Computed values

r2SCAN meta-GGA gives Sc5Si3N in P6_3/mcm, no. 193 a total magnetic moment per atom of 0.0 μB per atom.